First-principles data

[PW6B95-D3(BJ)//ωB97X-D3(BJ)] the reactant complex of the gas-phase insertion IrF6 + SiCl2 → Ir(SiCl2F)F5, quartet (remark: not checked against measurements; strong spin-orbit coupling is left out): enthalpy at 298 K relative to the separated reactants = -221.0 kJ/mol
[PBE0-D3(BJ)//ωB97X-D3(BJ)] reactant complex of the gas-phase protolysis ZnCl2 + HN(CH3)2 → Zn(N(CH3)2)Cl + HCl, singlet (remark: not checked against measurements): enthalpy at 298 K relative to the separated reactants = -108.0 kJ/mol
[ωB97M-V//ωB97X-D3(BJ)] product-side complex on the gas-phase ligand-exchange pathway from Zn(CH3)2 + BH3 to ZnH(CH3) + BH2CH3, singlet (remark: not checked against measurements): enthalpy at 298 K relative to the separated reactants = -127.6 kJ/mol
[PW6B95-D3(BJ)//ωB97X-D3(BJ)] entrance-channel complex of the gas-phase RuCl4 + CH3OH → Ru(CH3O)Cl3 + HCl protolysis, singlet (remark: not checked against measurements; a ground state's spin is unsure): enthalpy at 298 K relative to the separated reactants = -60.3 kJ/mol
[ωB97M-V//ωB97X-D3(BJ)] complex formed between Zn(CH3)2 and CH3 prior to the gas-phase abstraction yielding Zn(CH2)(CH3) and CH4, doublet (remark: not checked against measurements): enthalpy at 298 K relative to the separated reactants = -7.3 kJ/mol
[r2SCAN-D4//ωB97X-D3(BJ)] post-abstraction complex for NbF5 + SiH3 → NbF4 + SiH3F (gas phase), doublet (remark: not checked against measurements): enthalpy at 298 K relative to the separated reactants = -103.5 kJ/mol
[PBE0-D3(BJ)//ωB97X-D3(BJ)] reactant complex (RC) for the ligand-exchange reaction SiCl(CH3)3 + AlH3 → SiHCl(CH3)2 + AlH2(CH3) in the gas phase, singlet (remark: not checked against measurements): enthalpy at 298 K relative to the separated reactants = -49.6 kJ/mol
[PBE0-D3(BJ)//ωB97X-D3(BJ)] product-side complex on the gas-phase ligand-exchange pathway from MoO2Br2 + AlI3 to MoO2BrI + AlBrI2, singlet (remark: not checked against measurements): enthalpy at 298 K relative to the separated reactants = -94.9 kJ/mol
[PW6B95-D3(BJ)//ωB97X-D3(BJ)] the reactant complex of the gas-phase ligand exchange Nb((CH3)3CN)(N(CH3)2)3 + AlCl3 → Nb((CH3)3CN)(N(CH3)2)2Cl + Al(N(CH3)2)Cl2, singlet (remark: not checked against measurements): enthalpy at 298 K relative to the separated reactants = -205.8 kJ/mol
[r2SCAN-D4//ωB97X-D3(BJ)] pre-reaction complex of the gas-phase oxidative addition Co(CO)2(NO) + NH3 → CoH(NH2)(CO)2(NO), singlet (remark: not checked against measurements; spin-contaminated): enthalpy at 298 K relative to the separated reactants = -107.5 kJ/mol
[PBE0-D3(BJ)//ωB97X-D3(BJ)] entrance-channel complex of the gas-phase AlF3 + H2O2 → Al(OOH)F2 + HF protolysis, singlet (remark: not checked against measurements): enthalpy at 298 K relative to the separated reactants = -115.3 kJ/mol
[ωB97M-V//ωB97X-D3(BJ)] complex formed between MoOF4 and SiH(NH2)3 prior to their gas-phase reaction to MoH(OSi(NH2)3)F4, singlet; second reactant: a molecular model of a hydride on nitride; surface modeled: silicon nitride (remark: not checked against measurements): enthalpy at 298 K relative to the separated reactants = -58.9 kJ/mol